Calculated properties

1. pseudomorphic Al film on the bare Ti-terminated TiN(111) surface: rev-vdW-DF2 (remark: the same calculation in r2SCAN+rVV10 missed its lab check on wetting; the slab's magnetism may be an artefact) ΔE_f (ML 1) per atom vs. unstrained bulk metal, negative for wetting -0.94 eV, incremental formation energy per atom of layer 2 vs. unstrained bulk metal -0.08 eV, incremental formation energy per atom of layer 3 vs. unstrained bulk metal 0.00 eV, energy per unit area to cover the bare substrate with one monolayer taken from the bulk metal -1.96 J m⁻², monolayer binding energy per adatom, relative to atoms in vacuum, for the first ML (> 0 if bound) 4.29 eV
2. pseudomorphic Ag film on Pd(111): rev-vdW-DF2 (remark: the same calculation in r2SCAN+rVV10 missed its lab check on wetting) ΔE_f (ML 1) per atom vs. unstrained bulk metal, negative for wetting -0.29 eV, incremental formation energy per atom of layer 2 vs. unstrained bulk metal 0.01 eV, incremental formation energy per atom of layer 3 vs. unstrained bulk metal 0.07 eV, energy per unit area to cover the bare substrate with one monolayer taken from the bulk metal -0.69 J m⁻², monolayer binding energy per adatom, relative to atoms in vacuum, for the first ML (> 0 if bound) 3.05 eV, energy change per atom on swapping the first monolayer with the substrate's outermost layer 0.14 eV